Computed values

Within transition-state theory on rev-vdW-DF2//r2SCAN+rVV10 (no better than guessing on published processes), the initial uptake of bis(acetylacetonato)dicarbonylruthenium after the inhibitor (dimethylamino)trimethylsilane (100 Pa; a full layer wherever it stays) on pristine Ru(0001) against a methylated amorphous SiO$_2$ model of SiOCH bearing 2.8 Si-CH$_3$ and 1.4 OH groups per nm² (precursor at 10 Pa) (remark: this method missed its lab check on sticking probabilities; first steps on ideal surfaces, not a film's selectivity; one patch of a glass that a learned potential made; the limits are for a further step that takes 1 s or no time; the slab may have a lower form; this approach missed its lab check on selectivity; uptake on Ru(0001) is rough; uptake on SiOCH is rough) is found to have a lower limit of log10 of the uptake rate on Ru(0001) over that on SiOCH (150 °C) of 13.3, a lower limit of log10 of the uptake rate on Ru(0001) over that on SiOCH (250 °C) of 9.9, a lower limit of log10 of the uptake rate on Ru(0001) over that on SiOCH (350 °C) of 6.3, a upper limit of log10 of the uptake rate on Ru(0001) over that on SiOCH (150 °C) of 14.5, a upper limit of log10 of the uptake rate on Ru(0001) over that on SiOCH (250 °C) of 11.7 and a upper limit of log10 of the uptake rate on Ru(0001) over that on SiOCH (350 °C) of 9.8.